Computed values

crystal & symmetry & case & theory & remark & result \\
\hline
Pt$_{2}$Te$_{3}$ & R-3c, No. 167 & Sb$_\text{Pt}$ defect, substitution level 1/12 & HSE06 & - & N(E) within ~0.4 eV of E$_{F}$ 0.413 states/eV per atom \\
SrRhF$_{6}$ & R-3m, No. 166 & neutral F$_\text{i}$ defect, periodic cell with 24 atoms & r2SCAN & doubtful: the cells may differ in a second way, such as a distortion that only some of them made, so their differences needn't come from the stated change & N(E) within ~0.4 eV of E$_{F}$ 0.181 states/eV per atom; spin polarisation in the vicinity of the Fermi level -73.19 % \\
HfZrAg & P4/nmm, No. 129 & Pb$_\text{Ag}$ defect, substitution level 1/8 & HSE12 & - & N(E) within ~0.4 eV of E$_{F}$ 0.635 states/eV per atom \\
orthorhombic RuB$_{2}$ & - & Si$_\text{Ru}$ defect, x_Si = 25% & PBEsol & - & N(E) within ~0.4 eV of E$_{F}$ 0.331 states/eV per atom \\
Sn$_{2}$Ge$_{3}$ & C2/m, No. 12 & In$_\text{Ge}$ defect (site 2 of 3), substitution level 1/18 & PBEsol & - & N(E) within ~0.4 eV of E$_{F}$ 0.151 states/eV per atom \\
Heusler TiCo$_{2}$Al & - & Cu$_\text{Ti}$ defect, x_Cu = 12.5% & r2SCAN & - & N(E) within ~0.4 eV of E$_{F}$ 0.432 states/eV per atom; spin polarisation in the vicinity of the Fermi level 35.90 %; net spin magnetization integrated over the cell 10.84 μB; maximum local spin moment 1.105 μB \\
FeNiB & Pmma, No. 51 & neutral V$_\text{B}$ defect (next to 3 Fe and 6 Ni), periodic cell with 36 atoms & PBEsol & - & N(E) within ~0.4 eV of E$_{F}$ 0.866 states/eV per atom; spin polarisation in the vicinity of the Fermi level -45.04 %; net spin magnetization integrated over the cell 26.92 μB; maximum local spin moment 2.170 μB \\
SrCaZn$_{2}$Si$_{2}$ & P-3m1, No. 164 & - & PBEsol & - & N(E) within ~0.4 eV of E$_{F}$ 0.285 states/eV per atom \\
Pt$_{2}$CuZn & P4/mmm, No. 123 & - & rSCAN & - & N(E) within ~0.4 eV of E$_{F}$ 0.503 states/eV per atom \\
infinite-layer LaNiO$_{2}$ & - & Al$_\text{Ni}$ defect, substitution level 1/8 & PBEsol & - & N(E) within ~0.4 eV of E$_{F}$ 0.196 states/eV per atom; spin polarisation in the vicinity of the Fermi level -19.98 %; net spin magnetization integrated over the cell 1.428 μB; maximum local spin moment 0.766 μB \\
MnP-type PdSi & Pnma & As substituting for Si, 1 in 16 & rev-vdW-DF2 & - & N(E) within ~0.4 eV of E$_{F}$ 0.301 states/eV per atom \\
SnGe$_{14}$C & P3m1, No. 156 & neutral V$_\text{Ge}$ defect (site 13 of 14), periodic cell with 48 atoms & HSE12s & - & N(E) within ~0.4 eV of E$_{F}$ 0.177 states/eV per atom \\
HfZr$_{2}$Se$_{2}$Te$_{4}$ & Cm, No. 8 & - & optPBE-vdW & - & N(E) within ~0.4 eV of E$_{F}$ 0.280 states/eV per atom \\
Ta$_{2}$NbMoSe$_{8}$ & P-6m2, No. 187 & Sb$_\text{Nb}$ defect, substitution level 1/4 & r2SCAN & doubtful: the cells may differ in a second way, such as a distortion that only some of them made, so their differences needn't come from the stated change & N(E) within ~0.4 eV of E$_{F}$ 0.432 states/eV per atom \\
Zr2CuAs4 & P-4m2 & neutral As vacancy (site 2 of 3), 28-atom cell & PBEsol & - & N(E) within ~0.4 eV of E$_{F}$ 0.275 states/eV per atom \\
Ca4La2As3O2 & I4/mmm & - & LDA & - & N(E) within ~0.4 eV of E$_{F}$ 0.239 states/eV per atom \\